DFT results

formula & case & method & remark & areal number density of film Hf to electrode Rh contacts [per nm²] & minimum Hf(film)–Rh(electrode) interatomic distance d$_{min}$ [Å] & mean contact distance between the film's hafnium and the electrode's rhodium atoms [Å] \\
\hline
polar orthorhombic Hf$_{0.5}$Zr$_{0.5}$O$_{2}$(111) thin film (space group Pca2_1) with rhodium (111) top and bottom electrodes shorted together & 6 cation planes thick, ordered alloy, fcc Rh strained to fit the film, abrupt single-domain model, polarization counted from cubic fluorite, with 1 O added for each outermost cation at its top interface, polarized toward the top interface, at the interface that the polarization points toward & r²SCAN+rVV10 & not checked against measurements & 8.8 & 3.67 & 3.73 \\